DFT results

## Ba₄O₁₂TiZr₃ (P4/mmm)
DFT (r2SCAN) results
electron effective mass m_n* (density of states): 1.2 m₀
effective DOS N_c (T = 300 K): 3.5e+19 per cm³
ΔE to next CB: 0.68 eV
effective mass of holes: 3.3 m₀
density of states effective mass of holes: 9.9 m₀
effective density of states in the valence band at 300 K: 7.9e+20 per cm³

## CN₂O₃Y₆ (C2/m)
DFT (r2SCAN) results
Y-4d N(E_F) per eV per Y atom: 0.33
C-2p N(E_F) per eV per C atom: 0.065
O-2p N(E_F) per eV per O atom: 0.042
N-2p N(E_F) per eV per N atom: 0.041